Computed values

BiLaO2Se(110) surface in #11, 10.3 Å slab by TASK => E_vac − E_VBM 5.11 eV
Hg5S2Te3 in I-4m2, (100) surface, 8.9 Å film by HSEsol (remark: doubtful: the cells may differ in a second way, such as a distortion that only some of them made, so their differences needn't come from the stated change) => E_vac − E_VBM 5.51 eV